Simulation summary

Calculations on a C atom (in C6H19HfN4; bonded to 3 H and N; one of 2 alike) of the adsorbed product of the step O-Hf(NEtMe)3* + N2H4 → O-Hf(NEtMe)2(NHNH2)* + HNEtMe (earlier: Hf(NEtMe)4 binds at O-H and loses NEtMe as HNEtMe) on α-cristobalite SiO2(101) surface with 4.9 single silanol groups per nm² (θ = 0.61 nm⁻²) with PBEsol ΔSCF on r2SCAN+rVV10 geometries (remark: not checked against measurements; the product may have lower forms) yield a C 1s core-level shift relative to C bonded to 3 H and one N in gas-phase Hf(NEtMe)4 of 0.14 eV.